DFT (r2SCAN) run on a-InGaZnO4, O atom (bonded to 1 In, 1 Ga and 2 Zn; 2.94 Å from the defect) at an O vacancy holding one H (charge +1; as H on metal; the missing O was bonded to 1 Ga and 2 Zn; nearest metals Zn at 1.8 Å, Zn at 2.6 Å, Ga at 3.5 Å, Zn at 3.6 Å and Zn at 3.6 Å) (remark: such values missed their lab check; a learned potential made the glass; includes a lasting rearrangement of the glass) finished: quadrupole coupling C_Q of ¹⁷O = -2.11 MHz, field-gradient asymmetry η = 0.41